{"formula": "SnBi4S7", "sg": "P-3m1", "case": "-2.4% uniaxial strain parallel to [11-20]", "xc": "rVV10", "remark": "without LO-TO splitting", "highest phonon wavenumber at q = 0 (without LO–TO splitting) [1/cm]": 254}
{"formula": "ordered Sr3Si0.5Ge0.5O", "sg": "Imm2", "case": "at a pressure of 1 GPa", "xc": "r2SCAN", "remark": "without LO-TO splitting", "highest phonon wavenumber at q = 0 (without LO–TO splitting) [1/cm]": 362}
{"formula": "TeBr3", "sg": "Cm", "case": "at 1 GPa", "xc": "optB88-vdW", "remark": "without LO-TO splitting", "highest phonon wavenumber at q = 0 (without LO–TO splitting) [1/cm]": 211}
{"formula": "ordered Zn0.4Cd0.6S0.2Se0.8", "sg": "Imm2", "case": "(001) biaxial strain, ε = -0.75%", "xc": "PBEsol", "remark": "without LO-TO splitting", "highest phonon wavenumber at q = 0 (without LO–TO splitting) [1/cm]": 287}
{"formula": "SrTiNb2O8", "sg": "C2/m", "xc": "r2SCAN", "remark": "without LO-TO splitting", "highest phonon wavenumber at q = 0 (without LO–TO splitting) [1/cm]": 914}
{"formula": "ordered Mg0.4Hg0.4Zn0.2S", "sg": "R3m", "case": "(11-20) biaxial strain, ε = -0.75%", "xc": "HSE06", "remark": "without LO-TO splitting", "highest phonon wavenumber at q = 0 (without LO–TO splitting) [1/cm]": 398}
{"formula": "CaMgPH", "sg": "R-3m", "case": "+2% biaxial strain in the (11-20) plane, other dimensions held", "xc": "r2SCAN", "remark": "without LO-TO splitting", "highest phonon wavenumber at q = 0 (without LO–TO splitting) [1/cm]": 1151}
{"formula": "1T-TiS2", "sg": "P-3m1", "case": "+2.25% shear strain between [11-20] and [1-100]", "xc": "rVV10", "remark": "without LO-TO splitting", "highest phonon wavenumber at q = 0 (without LO–TO splitting) [1/cm]": 349}
{"formula": "KNaTeBr6", "sg": "P312", "xc": "r2SCAN", "remark": "without LO-TO splitting", "highest phonon wavenumber at q = 0 (without LO–TO splitting) [1/cm]": 196}
{"formula": "Hf2MnAu", "sg": "P4/mmm", "case": "in the unit cell of Hf2MoAu", "xc": "PET-OMat-S (machine-learned potential)", "remark": "without LO-TO splitting", "highest phonon wavenumber at q = 0 (without LO–TO splitting) [1/cm]": 189}
{"formula": "SrBiS2Cl", "sg": "C2/m", "xc": "r2SCAN", "remark": "without LO-TO splitting", "highest phonon wavenumber at q = 0 (without LO–TO splitting) [1/cm]": 299}
{"formula": "SrNi2Si2", "sg": "I4/mmm", "xc": "PBEsol", "remark": "without LO-TO splitting", "highest phonon wavenumber at q = 0 (without LO–TO splitting) [1/cm]": 352}